First-principles data

We ran HSE06 on the (C$_\text{O}$ + Sc$_\text{Zr}$) complex in monoclinic ZrO$_{2}$ [P2$_{1}$/c] (charge +1, spin 1, on the O site with 3 Zr at a mean 2.09 Å, about C1 symmetry, nucleus: O with 1 C at 1.31 Å, 1 Sc at 2.18 Å and 2 Zr at 2.22 to 2.86 Å, 1.31 Å from the atom with the most spin) and found that its ¹⁷O HFC principal value A$_{ii}$ (lowest in magnitude) is 10.3 MHz, its ¹⁷O HFC principal value A$_{ii}$ (second largest in magnitude) is -16.2 MHz, its largest-magnitude principal value of the ¹⁷O hyperfine tensor is -32.5 MHz and its core-polarization contribution to the ¹⁷O isotropic hyperfine coupling constant is 18.3 MHz.

When the (Ag$_\text{Zn}$ + Mg$_\text{Zn}$) complex in zincite (ZnO) (charge 0, spin 1/2, about C1 symmetry, nucleus: O with 3 Zn at 1.95 to 1.96 Å and 1 Ag at 2.23 Å, 2.23 Å from the atom with the most spin) is calculated with HSE06, the ¹⁷O HFC principal value A$_{ii}$ (lowest in magnitude) is -7.76 MHz, the ¹⁷O HFC principal value A$_{ii}$ (second largest in magnitude) is -7.81 MHz, the largest-magnitude principal value of the ¹⁷O hyperfine tensor is -74.1 MHz and the core-polarization contribution to the ¹⁷O isotropic hyperfine coupling constant is 18.8 MHz.

We ran HSE06 on the (Be$_\text{Ga}$ + Hf$_\text{Ga}$) complex in β-Ga$_{2}$O$_{3}$ [C2/m] (charge +1, spin 1/2, on the Ga site with 4 O at a mean 1.84 Å and the Ga site with 6 O at a mean 2.00 Å, about C1 symmetry, nucleus: O with 1 Be at 1.61 Å and 2 Ga at 1.83 to 1.95 Å, 2.67 Å from the atom with the most spin) and found that its ¹⁷O HFC principal value A$_{ii}$ (lowest in magnitude) is 1.14 MHz, its ¹⁷O HFC principal value A$_{ii}$ (second largest in magnitude) is 1.34 MHz, its largest-magnitude principal value of the ¹⁷O hyperfine tensor is -10.5 MHz and its core-polarization contribution to the ¹⁷O isotropic hyperfine coupling constant is 3.03 MHz.

When C on Al's site next to La on Al's site in α-Al2O3 [R-3c] (charge +2, spin 1/2, about C1 symmetry, nucleus: O with 3 Al at 1.79 to 1.98 Å, 2.08 Å from the atom with the most spin) is calculated with HSE06, the ¹⁷O HFC principal value A$_{ii}$ (lowest in magnitude) is -28.8 MHz, the ¹⁷O HFC principal value A$_{ii}$ (second largest in magnitude) is -29.1 MHz, the largest-magnitude principal value of the ¹⁷O hyperfine tensor is -210 MHz and the core-polarization contribution to the ¹⁷O isotropic hyperfine coupling constant is 49.7 MHz.